Ba$_{2}$ZnGa$_{3}$ [Fmmm, No. 69] / r2SCAN meta-GGA / formation energy: -0.47 eV/atom
RbScSn$_{2}$F$_{8}$ [P$\bar{1}$, No. 2] / r2SCAN meta-GGA / formation energy: -3.12 eV/atom
PbY$_{2}$CdO$_{6}$ [R3, No. 146] / r2SCAN meta-GGA / formation energy: -2.46 eV/atom
HfTi$_{6}$Bi [Amm2, No. 38] / r2SCAN meta-GGA / formation energy: -0.03 eV/atom
Tl2CdP2O7 [C2/c] / r2SCAN meta-GGA / formation energy: -1.96 eV/atom
LaYIr2P2O2 [P4mm] / r2SCAN meta-GGA / formation energy: -2.17 eV/atom
La$_{7}$NiPt$_{4}$ [Cm, No. 8] / r2SCAN meta-GGA / formation energy: -0.90 eV/atom
YMnRhSi$_{2}$ [I$\bar{4}$m2, No. 119] / r2SCAN meta-GGA / formation energy: -0.94 eV/atom
CaIr6Ge3Si [P-6m2] / r2SCAN meta-GGA / formation energy: -0.58 eV/atom
KCeCoSe$_{3}$ [Cmcm, No. 63] / r²SCAN+rVV10 / formation energy: -1.42 eV/atom
Ti$_{2}$Sb [I4/mmm, No. 139] / r2SCAN meta-GGA / formation energy: -0.55 eV/atom
Y$_{4}$PSe$_{3}$ [I4/mmm, No. 139] / r2SCAN meta-GGA / formation energy: -2.03 eV/atom
Sc$_{6}$SiBi$_{2}$ [P$\bar{6}$2m, No. 189] / r2SCAN meta-GGA / formation energy: -0.68 eV/atom
YMnF$_{7}$ [P2$_{1}$/c, No. 14] / r²SCAN+U / formation energy: -3.41 eV/atom
Ta2VB6 [P6/mmm] / r2SCAN meta-GGA / formation energy: -0.71 eV/atom
ZrCuSi$_{2}$ [I4/mmm, No. 139] / r2SCAN meta-GGA / formation energy: -0.47 eV/atom